Computed values

Calculations on Sn$_2$PtIr [P$\bar{3}$m1] with DFT-r2SCAN (remark: metallic, and in good metals electrons carry most of the heat) yield a B/G ratio of 2.80, a longitudinal sound velocity v$_L$ of 4.22 km/s, a shear wave velocity of 2.08 km/s, a Debye sound velocity v$_D$ of 2.33 km/s, a Debye temperature θ$_D$ of 256 K and a minimum lattice contribution to the thermal conductivity of 0.64 W m⁻¹ K⁻¹.

Calculations on CrTaMoO6 [C2/c] with DFT-HSE06 yield a theoretical minimum direct energy gap of 1.23 eV.

With DFT-r2SCAN, we obtain for SnAlPd$_4$ [Pnma] a density of states at the Fermi energy of 0.33 per eV per atom.

With r2SCAN+rVV10 shifted to the HSE06 gap, we obtain for C$_{16}$H$_{28}$CuN$_4$O$_{14}$ [P$\bar{1}$] a refractive index at 589 nm in a direction 6° from the a axis of 1.49, a n (λ = 589 nm, E nearly ⊥ ab) of 1.72 and an index of refraction at 589 nm for light polarized almost perpendicular to the ac-plane of 1.74.